DFT results

crystal & space group & case & measured & theory & remark & result \\
\hline
NaBH$_{8}$O$_{7}$ & P$\bar{1}$, triclinic & ε$_{biax}$ = -2% in the (001) plane & - & PBE+D3(BJ) & - & longest distance from H to its first shell of neighbours 1.005 Å; strain normal to the (001) plane 1.851 % \\
Na$_{2}$CdF$_{2}$Cl$_{2}$ & P4/mmm, tetragonal & - & - & r2SCAN+D3(BJ) & - & density 2.704 g/cm³; mean distance to the nearest neighbour 2.472 Å; lattice constant a 4.306 Å; lattice constant c 8.853 Å; mean distance from the Na site to its 8 nearest neighbours 2.989 Å \\
Cs$_{4}$Rb$_{2}$Mn$_{2}$O$_{7}$ & P2$_{1}$/c, monoclinic & - & - & PBE+U & - & volume 24 Å³/atom \\
Y2SnSiO7 & Cm & - & - & HSEsol & - & computed band gap 5.4 eV \\
Be3ZnO3Se & Pm & -1.5% uniaxial strain along [100] & - & DFT (PBEsol) & - & longest distance from Se to its first shell of neighbours 2.648 Å; mean transverse strain 0.406 % \\
SnSi2Ge3 & P3m1 & - & - & revPBE & doubtful & elastic constant C44 40.27 GPa; Poisson's ratio (Hill average) 0.266; Vickers hardness (empirical estimate) 4.869 GPa; longitudinal speed of sound in a polycrystal 4.875 km/s; transverse speed of sound in a polycrystal 2.751 km/s; elastic Debye temperature 309.5 K \\
Ge$_{2}$N$_{2}$O & Cmc2$_{1}$, orthorhombic & - & - & MACE-MPA-0 (machine-learned potential) & - & lowest optical phonon at the zone centre (negative if imaginary) 125.2 cm⁻¹ \\
Mo$_{4}$SSe$_{7}$ & Pm, monoclinic & - & - & rev-vdW-DF2 & - & hole mass (harmonic mean over directions) 0.956 m_e \\
AgNiCu$_{2}$ & P4mm, tetragonal & - & - & DFT (PBE) & - & energy of formation 0.1 eV/atom \\
Ti$_{3}$GeO$_{8}$ & Cm, monoclinic & +3% biaxial strain in (100), no Poisson relaxation & - & DFT (PBEsol) & - & mean distance to the nearest neighbour 1.942 Å; shortest distance from Ti to its first shell of neighbours 1.941 Å; longest distance from Ti to its first shell of neighbours 2.019 Å \\
Si$_{2}$GeSn & P$\bar{4}$m2, tetragonal & +2.4% biaxial strain in (001), no Poisson relaxation & - & DFT-LDA & without LO-TO splitting & top optical phonon 356 cm-1 \\
CoNiAl$_{2}$ & P4/mmm, tetragonal & - & - & BLYP & - & computed band gap 0.0 eV \\
Nb$_{4}$AlTe$_{8}$ & F$\bar{4}$3m, cubic & +3% biaxial strain in (111), no Poisson relaxation & - & DFT (PBEsol) & - & density of states within about 0.4 eV of the Fermi level 0.541 states/eV per atom; energy relative to the unstrained cell 18.37 meV/atom; mean in-plane stress, positive in tension 3.838 GPa \\
Ga$_{2}$AlPSb$_{2}$ & P3m1, trigonal & - & - & r2SCAN+rVV10 & doubtful: it includes the strain energy of another functional's geometry & energy of formation -0.2 eV/atom \\
GaAlN2 & P3m1 & +1.5% biaxial strain in the (11-20) plane & - & DFT-LDA & - & computed smallest direct gap 2.881 eV \\
orthorhombic perovskite scandium orthoaluminate & - & ε$_{biax}$ = +1.5% in the (010) plane & - & HSE06 hybrid DFT & - & computed smallest direct gap 6.572 eV \\
Mn$_{2}$IrNi & C2/m, monoclinic & - & - & SevenNet-0 (machine-learned potential) & - & elastic Debye temperature 350.3 K \\
Hf2SSeTe2 & #156 & P3m1 order with 30% unlike pairs & - & optB88-vdW & doubtful: it includes the strain energy of another functional's geometry & energy of formation -1.2 eV/atom \\
tritin tetranitride & I$\bar{4}$3d, cubic & - & Sn3N4 (γ, spinel, Fd-3m): shear modulus 64 GPa (nanoindentation) & PET-OMAD-S+D3(BJ) (machine-learned potential) & - & shear modulus (Hill average) 25.50 GPa; Young's modulus (Hill average) 69.18 GPa; elastic constant C11 85.50 GPa; elastic constant C12 77.81 GPa; elastic constant C44 67.66 GPa; Poisson's ratio (Hill average) 0.356 \\
HfNb$_{2}$CN$_{2}$ & P3m1, trigonal & - & - & optB88-vdW & - & density of states within about 0.2 eV of the Fermi level 0.416 states/eV per atom \\
bismuth iron oxide & R3c, rhombohedral & - & density 8.4 g/cm³, a = 5.58, c = 13.9 Å (rhombohedral R3c perovskite, 298 K, hexagonal axes) & DFT (PBEsol) & not the ground state & density 9.043 g/cm³; mean distance to the nearest neighbour 2.027 Å; lattice constant a 5.453 Å; lattice constant c 13.39 Å; shortest distance from Bi to another atom 2.365 Å \\
Ge4Si5C3 & P3m1 & - & - & DFT-LDA & - & computed band gap 0.0 eV \\
titanium orthosilicate & Cmmm, orthorhombic & - & - & PET-MAD-S 1.6 (machine-learned potential) & - & lowest optical phonon at the zone centre (negative if imaginary) 115.2 cm⁻¹ \\
SnHf5N8 & R-3m & - & - & DFT-LDA & doubtful: it includes the strain energy of another functional's geometry & energy of formation -1.5 eV/atom \\
VSe2 & - & sheet & - & DFT (PBE) & - & lowest optical phonon at the zone centre (negative if imaginary) 118.5 cm⁻¹ \\
TaBGe2 & R3m & - & - & PET-OMat-S (machine-learned potential) & without LO-TO splitting & top optical phonon 702 cm-1 \\
RbKNb$_{2}$O$_{6}$ & P4/mmm, tetragonal & - & - & r2SCAN meta-GGA & doubtful & hole mass (harmonic mean over directions) 1.467 m_e \\
CdMgSSe & Pmm2, orthorhombic & - & - & r2SCANh & - & computed smallest direct gap 2.727 eV \\
PbFCl-type calcium hydride bromide & - & ε$_{biax}$ = +2% in the (001) plane & - & SevenNet-l3i5+D3(BJ) (machine-learned potential) & - & energy relative to the unstrained cell 3.443 meV/atom; mean in-plane stress, positive in tension 1.392 GPa \\
Ba$_{2}$NbPbO$_{6}$ & P4/mmm, tetragonal & - & - & MACE-MPA-0 (machine-learned potential) & - & volume 16 Å³/atom \\
Re$_{4}$Se$_{3}$Te$_{5}$ & P3m1, trigonal & - & - & rev-vdW-DF2 & - & volume 24 Å³/atom \\
CoCu$_{2}$ & Fm$\bar{3}$m, cubic & - & - & WC & - & net moment 0.5 μB/atom \\